Computed values

Formula  Space group  Theory  Remark  Result
Ta5Ge  Cmmm  r²SCAN  -  V/N 17.5 Å³ per atom
Ag1 Al8  I4/mmm  EAM (force field)  without LO-TO splitting  highest-frequency Γ mode without LO–TO splitting 258 cm⁻¹